1. GeBi4Br2 in R-3m: r2SCAN+D4 net magnetic moment 0.00 μB per atom
2. La10Zn6O21 in Ima2: r2SCAN+U net magnetic moment 0.00 μB per atom
3. Bi2Cr4O15 in C2: r2SCAN+rVV10 net magnetic moment 0.00 μB per atom
4. ThTe in I41md: r2SCAN+rVV10 net magnetic moment 0.00 μB per atom
5. KCo3Al6Si2 in P4mm: r²SCAN net magnetic moment 0.00 μB per atom
6. La10O10TeSe4 in P-3m1: r²SCAN net magnetic moment 0.00 μB per atom
7. Pb2Be8AlTaO14 in Pmc21: r²SCAN net magnetic moment 0.00 μB per atom
8. PdCu2Zn in P4/mmm: r²SCAN net magnetic moment 0.00 μB per atom
9. BeAl2SiN4 in Pc: r²SCAN net magnetic moment 0.00 μB per atom
10. SmScSeS2 in Pna21: r²SCAN (remark: 4f moments left out) net magnetic moment 0.00 μB per atom
11. NaLiZnSnS4 in I-4: r2SCAN+rVV10 net magnetic moment 0.00 μB per atom
12. Li2Al2SiAs4 in Pnma: r²SCAN net magnetic moment 0.00 μB per atom
13. K2Pt7In2Sn6 in P-3m1: r2SCAN+rVV10 net magnetic moment 0.00 μB per atom
14. Cu3Si4O10(OH)2 in C2/c: r2SCAN+U+rVV10 (remark: the magnetic order is undecided) net magnetic moment 0.00 μB per atom
15. RbAl7O2N6 in Cmc21: r2SCAN+rVV10 net magnetic moment 0.00 μB per atom
16. GeSi11C12 in R3m: HSE06+D3 net magnetic moment 0.00 μB per atom
17. HgAlSiO4(OH) in Pnma: r²SCAN net magnetic moment 0.00 μB per atom
18. ScTi2TaN4 in I4/mmm: r²SCAN net magnetic moment 0.00 μB per atom
19. Zr2SnO5 in P-1: r²SCAN net magnetic moment 0.00 μB per atom
20. Ni(BF4)F2 in C2/m: r2SCAN+rVV10 (remark: the magnetic order is undecided) net magnetic moment 0.12 μB per atom
21. Na2Si2O5 in Pccn: r²SCAN net magnetic moment 0.00 μB per atom
22. Zn2AlSiPSe4 in C2221: r²SCAN net magnetic moment 0.00 μB per atom
23. Sm3Si2B12 in Cmmm: r²SCAN (remark: 4f moments left out) net magnetic moment 0.00 μB per atom
24. La2Fe14B in P42/mnm: r²SCAN net magnetic moment 2.00 μB per atom [experimental value: La2Fe14B (phase not stated): saturation moment per atom = 1.82 μB (5 K, at 9 T)]
25. Y2RhPt5 in P-3m1: r²SCAN (remark: the magnetic order is undecided) net magnetic moment 0.04 μB per atom
26. Na2CrGe8Te11 in P1: r²SCAN net magnetic moment 0.10 μB per atom
27. SiBAsO6 in P1: r2SCAN+rVV10 net magnetic moment 0.00 μB per atom
28. NiMnO3 in R3c: r2SCAN+U net magnetic moment 0.20 μB per atom [experimental value: NiMnO3 (R-3): saturation moment per atom = 0.152 μB (0 K)]
29. BaGeSiO5 in P212121: HSE06 net magnetic moment 0.00 μB per atom
30. Cs4NiPtAs4 in Amm2: r²SCAN net magnetic moment 0.00 μB per atom
31. Co2Ge3 in C2/c: r²SCAN (remark: the magnetic order is undecided) net magnetic moment 0.03 μB per atom
32. AgCu2TaTe2S2 in I-4m2: r²SCAN net magnetic moment 0.00 μB per atom